DFT results

alpha-AuSe [C2/m, No. 12] (initial space group C2/m, form 2) was studied in PBE+D3(BJ), where its shortest interatomic distance involving Au equals 2.454 Å.